transition state for the gas-phase protolysis reaction HfFI3 + HI → HfI4 + HF, along the singlet reaction coordinate
functional: ωB97X-D3(BJ)
magnitude of the imaginary frequency: 703 cm-1
total Hirshfeld charge on the first reactant's atoms: -0.08 e

cubic yttria (Ia-3, cubic), F_O–V_Y, charge -1, spin 1/2, on the Y site with 6 O at a mean 2.28 Å, about C1 symmetry, nucleus: Y with 6 O at 2.11 to 2.40 Å, 2.4 Å from the atom with the most spin
functional: HSE06
remark: this charge is never the stable one
net spin on the atom (in its Voronoi cell): -0.005 electrons
net s spin on the atom (in its PAW sphere): -0.001 electrons
net p spin on the atom (in its PAW sphere): -0.002 electrons
net d spin on the atom (in its PAW sphere): -0.006 electrons
net f spin on the atom (in its PAW sphere): 0.001 electrons

SiO2, recoiling Si atom, α-quartz structure, bonded to 4 O, 180-atom cell at 0 K, kicked along [0.27 -1 0.73 -0.64], 49° from pointing at a bonded neighbour, on a line that passes 1.2 Å from the O atom 3.3 Å ahead, one trajectory after a recoil of 56.3 eV
functional: r²SCAN molecular dynamics
number of vacant O sites left: 0.00
number of vacant Si sites left: 1
number of atoms left out of place (interstitial, shifted or on another element's site): 6
number of atoms that took a like atom's site: 0.00
final distance of the struck atom from its site: 5.9 Å

aluminum nitride, Sc_Al–V_N, charge 0, spin 1/2, about Cs symmetry, nucleus: N with 4 Al at 1.88 to 1.90 Å, 4.23 Å from the atom with the most spin, mean of 2 alike
functional: r²SCAN on HSE06 geometries
remark: in a test radical the isotropic part was over 25% off the all-electron value
isotropic ¹⁴N hyperfine coupling a: 3.67 MHz
axial ¹⁴N hyperfine coupling b (A∥ = a + 2b): 0.54 MHz

HfN (Fm-3m), free-standing 0.45 nm thick (100) film, 2 atomic layers, 300 K, current along [011]
functional: r2SCAN
remark: not checked against measurements
ballistic conductance per width (Fermi level shifted by -0.2 eV): 7.11 G₀/nm
ballistic conductance per width (Fermi level shifted by -0.1 eV): 7.61 G₀/nm
ballistic conductance per width (Fermi level shifted by +0.1 eV): 7.15 G₀/nm
ballistic conductance per width (Fermi level shifted by +0.2 eV): 7.14 G₀/nm

monolayer MoS2, after adsorbing 5.7 H per nm², removal of one surface atom as H2S(g), 1.40 nm² cell
functional: RPBE//r²SCAN+rVV10
remark: not checked against measurements; a rebuilt layer, which a real surface needn't reach; an upper bound; its electronic state is in doubt
removal energy (at the easiest site found, with any ligands taken from the surface): -0.40 eV

N on O's site near the interface of amorphous HfO2 on amorphous InGa3Zn2O8, 6.4 Å into the amorphous InGa3Zn2O8 from interface 1, at a site bonded to 2 Ga + 1 In
functional: TASK
remark: one site in one model; shallow levels aren't counted
stable charge with the Fermi level at the VBM of amorphous InGa3Zn2O8: 1 e
stable charge with the Fermi level at the CBM of amorphous InGa3Zn2O8: -1 e

HCOOH on CO-precovered Ru(10-15) (8.9 CO/nm²), slab area 1.35 × 10⁻¹⁴ cm² per cell
functional: optB88-vdW//rev-vdW-DF2
remark: the same calculation in rev-vdW-DF2 missed its lab check on clean surfaces; the layer rearranges into a higher form than its reference, and a lower one may exist; an adsorbed state may be short-lived; the search may have missed a lower arrangement of the layer
change in adsorption energy from the clean surface (positive if weaker): 0.41 eV

HfZrO4 (Pc), W on Hf's site next to interstitial O, polar orthorhombic phase, Hf and Zr in alternate (001) planes, charge +2, at a 3-fold site of O, C1 symmetry, local vibrational mode: the only one, mainly a stretch of O-O
functional: RPBE at r²SCAN's lattice
remark: its lab check passed, but had no case like this
harmonic wavenumber: 913 cm-1

4H-SiC (P63mc), Pd on C's site, 4H polytype, hexagonal (h) C site, neutral, 1e20 defects/cm³
functional: PBEsol (partly with r²SCAN force constants) + T-matrix and Boltzmann transport
remark: the same calculation in r2SCAN missed its lab check; from a small supercell, whose images affect the defect strongly
mean phonon-defect scattering rate (2 THz): 3.4 ns⁻¹
mean phonon-defect scattering rate (3 THz): 370 ns⁻¹
mean phonon-defect scattering rate (4 THz): 270 ns⁻¹
mean phonon-defect scattering rate (6 THz): 73 ns⁻¹
mean phonon-defect scattering rate (8 THz): 130 ns⁻¹
mean phonon-defect scattering rate (12 THz): 140 ns⁻¹

amorphous In-Ga-Zn-O (In:Ga:Zn = 1:1:2), O atom (neighbours Ga at 1.84 Å (which has 4 O), Zn at 1.91 Å (4 O), Zn at 1.93 Å (4 O)), melt-quench model no. 5, without defects, 1 eV smearing, energy calibration from the experimental ZnO peak position
functional: r²SCAN with half a core hole
remark: such values missed their lab check; a learned potential made the glass
onset of the O K-edge absorption (where the cross-section reaches 0.25 Mb): 532.06 eV
centroid of the O K-edge absorption (over 528 to 548 eV): 538.98 eV
peak energy of the O K-edge absorption (the only peak): 538.0 eV

Ni(CO)/NiSi2(111) (Si-terminated, Si precoverage 10.4 nm⁻²), slab area 1.15 × 10⁻¹⁴ cm² per cell
functional: rev-vdW-DF2
remark: this method missed its lab check on clean surfaces
formation energy (against Ni(s), CH4(g), H2O(g) and H2(g)): 1.20 eV
change in adsorption energy from the clean surface (positive if weaker): 0.27 eV

boron nitride, boron recoil atom, hexagonal BN structure, bonded to 3 N, 192-atom cell at 0 K, at r2SCAN+rVV10's lattice, kicked about 3° off [11-20], 33° from pointing at a bonded neighbour, on a line that passes 0.1 Å from the B atom 2.5 Å ahead, one trajectory after a recoil of 81 eV
functional: RPBE on r²SCAN geometries
remark: not checked against measurements
energy stored in the relaxed damage: 10.66 eV

non-crystalline Ga-Zn oxide of metal composition Ga:Zn = 1:5, O atom (bonded to 2 Ga and 1 Zn; 3.86 Å from the defect) at interstitial H (charge -1; as a hydroxyl; nearest metals Zn at 2.5 Å, Zn at 2.5 Å, Zn at 3.3 Å, Zn at 3.4 Å and Zn at 3.6 Å)
functional: r2SCAN
remark: such values missed their lab check; a learned potential made the glass; it may ionize in a larger cell; metals trap two of the electrons, and in HSE06 such forms are almost never as stable as charge +1
quadrupole coupling C_Q of ¹⁷O: 4.31 MHz
field-gradient asymmetry η: 0.88

F diffusion along the coincidence interface of Rh(111) with bcc Ta(110), 6:5 lattice match, 19.5° rotation, strains of -0.4% and -2.4% in Ta
functional: PBEsol
remark: the same calculation in r2SCAN missed its lab check; an idealized interface; metastable, as the host can rebuild around the defect; the defect probably lies lower away from the interface
segregation energy from its most stable site in bulk Rh (negative if bound): -1.53 eV

HfO2 (Pca21), Sc on Hf's site next to Si on Hf's site, charge -2, spin 1/2, about C1 symmetry, nucleus: Hf with 7 O at 2.09 to 2.23 Å, 3.32 Å from the atom with the most spin
functional: DD-PBE0 on HSE06 geometries
remark: the electron may be partly the host's own
net spin on the atom (in its Voronoi cell): 0.004 electrons

gaseous In(tBu)3, from the crystal structure (P21/c, Z = 4, primitive cell)
functional: rev-vdW-DF2
lowest harmonic wavenumber: 9 cm-1

trimolybdenum silicide (Pm-3n, cubic), W_Mo defect
functional: PBEsol on r²SCAN geometries
remark: not checked against measurements
solution energy (against bulk W and bulk Mo): 0.34 eV

Hf-doped InGaZnO4 (R3m, 4% of Zn sites, 4.9×10²⁰ cm⁻³), Ga and Zn ordered into separate layers, periodic impurities in the neutral charge state, lattice vectors from r2SCAN before doping, SOC off
functional: r2SCAN
remark: the same calculation in HSE06 missed its lab check
rise of the absorption edge (undoped host with as many electrons in rigid bands): 1.141 eV
optical effective mass (undoped host with as many electrons in rigid bands): 0.415 m_e
unscreened plasma energy (undoped host with as many electrons in rigid bands): 1.81 eV

gaseous RuO(OH)2, name: dihydroxooxoruthenium
functional: binary-encounter-Bethe (BEB) theory on G0W0 levels//ωB97X-D3(BJ)
remark: not checked against measurements; a ground state's spin is unsure
electron-impact ionization rate coefficient (Maxwellian electrons, kT = 2 eV): 2.2e-16 m³/s
electron-impact ionization rate coefficient (Maxwellian electrons, kT = 3 eV): 1.9e-15 m³/s
electron-impact ionization rate coefficient (Maxwellian electrons, kT = 5 eV): 1.3e-14 m³/s
electron-impact ionization rate coefficient (Maxwellian electrons, kT = 10 eV): 7e-14 m³/s

reconstructed NH2- and NH-terminated amorphous Si3N4 surface with 6.9 HCl/nm² added, recoil ejection of SiCl2 from the surface, T = 0 K, supercell area 1.16 nm², outward normal recoil of the whole SiCl2 species, with its Si atom 4.09 Å deeper than the topmost atom and 2 Si–N bonds to the surface
functional: RPBE on r²SCAN geometries
remark: not checked against measurements; a learned potential made the glass
frozen-atom removal energy (to take neutral SiCl2 far away with every atom frozen): 6.88 eV

gas-phase reaction MoCp2 + B(OH)(OSiH3)2 → MoH(OB(OSiH3)2)Cp2, second reactant: a molecular model of boron's hydroxyl; surface modeled: silica
functional: transition-state theory with Eckart tunneling on PW6B95-D3(BJ)//ωB97X-D3(BJ)
remark: not checked against measurements; needs a change of spin, so may be far slower; another path, which needs no crossing of spins, may set the rate
log10 of the rate constant in cm³ molecule⁻¹ s⁻¹ (100 °C, singlet path, high-pressure limit): -20.6
log10 of the rate constant in cm³ molecule⁻¹ s⁻¹ (200 °C, singlet path, high-pressure limit): -19.7
log10 of the rate constant in cm³ molecule⁻¹ s⁻¹ (300 °C, singlet path, high-pressure limit): -19.1
log10 of the rate constant in cm³ molecule⁻¹ s⁻¹ (400 °C, singlet path, high-pressure limit): -18.7

nitrogen on the oxygen site with added hydrogen near the interface of a-Al2O3 on a-InGaZn4O7, 0.3 Å deep in a-Al2O3, measured from interface 1
functional: HSE06
remark: one site in one model; this method missed its lab check
isotropic N-14 hyperfine coupling of the atom with the most spin (charge state +3): 34.3 MHz

Mo(211) slab, initially bare, with Br surface coverage of 2.1 atoms per square nanometre, reaction 1/2 Br2(g) → Br(surface), periodic surface cell, 0.97 nm² in area
functional: rev-vdW-DF2//r²SCAN+rVV10
remark: r2SCAN+rVV10 missed its lab check; its electronic state is in doubt; r2SCAN+rVV10's magnetism here may be an artefact
mean reaction energy (from zero up to this coverage): -3.05 eV
mean reaction energy (from 1.0 per nm² up to this coverage): -3.10 eV